NiCu [P3̄m1] | DFT-r2SCAN | enthalpy of formation 0.04 eV per atom
BaPt₂Cu [R3m] | DFT-r2SCAN | interband imaginary permittivity ε″ at 0.5 eV 33 | interband imaginary permittivity ε″ at 0.75 eV 15 | interband imaginary permittivity ε″ at 1 eV 14 | interband imaginary permittivity ε″ at 1.25 eV 12 | interband imaginary permittivity ε″ at 1.5 eV 13 | interband imaginary permittivity ε″ at 2 eV 12
Ca4InGe [C2/c] | DFT-r2SCAN | plasma energy ħω_p 2.44 eV | √⟨v_F²⟩ 5.84 ×10⁵ m/s | ρ0 × λ 70.2 ×10⁻¹⁶ Ω m² | minimum unscreened plasma frequency 0.54 eV | ωp,max 4.12 eV | ρλ product along the best axis 29.5 ×10⁻¹⁶ Ω m²
C₉H₁₇NO₄ [P2₁] | r2SCAN+rVV10 | per-atom electron population of the occupied N(2p) states 3.4 | N 2p-band center vs. VBM (occupied states) -4.00 eV
Y₄InGa₃ [Pmm2] | DFT-r2SCAN | plasma energy ħω_p 2.94 eV | √⟨v_F²⟩ 3.89 ×10⁵ m/s | ρ0 × λ 23.6 ×10⁻¹⁶ Ω m² | minimum unscreened plasma frequency 2.23 eV | ωp,max 3.45 eV | ρλ product along the best axis 16.8 ×10⁻¹⁶ Ω m²
Cs₂LiScBr₆ [R3̄m] | r2SCAN+rVV10 | me* in the ab plane 5.2 mₑ | me*[001] 7.7 mₑ
Mg₂ZrS₄ [P4₁22] | DFT-r2SCAN | B/G ratio 2.65 | longitudinal acoustic velocity 6.03 km/s | shear wave velocity 3.02 km/s | average elastic wave velocity vm 3.39 km/s | Debye characteristic temperature 362 K | minimal lattice thermal conductivity (k_min) 0.86 W/m-K
FeAlTiO₅ [Cmc2₁] | r2SCAN+U | energy above hull (E_hull) 37 meV/atom | calculated density 4.05 g/cm^3
NiGa₂VO₆ [C2/c] | DFT-HSE06 | maximum absolute local magnetic moment on Ni (atomic-sphere integration) 1.71 Bohr magnetons | maximum absolute local magnetic moment on V (atomic-sphere integration) 0.80 Bohr magnetons
V₆SnGe [Amm2] | DFT-r2SCAN | plasma energy ħω_p 2.41 eV | √⟨v_F²⟩ 2.05 ×10⁵ m/s | ρ0 × λ 19.2 ×10⁻¹⁶ Ω m² | minimum unscreened plasma frequency 2.07 eV | ωp,max 2.61 eV | ρλ product along the best axis 17.0 ×10⁻¹⁶ Ω m²
CaCuPuSe₃ [Cmcm] | DFT-HSE06 | calculated Eg (direct) 1.79 eV
SrAu₃Zn [I4mm] | DFT-r2SCAN | dNN(Au–Zn) 2.47 Å | dNN(Sr–Au) 3.42 Å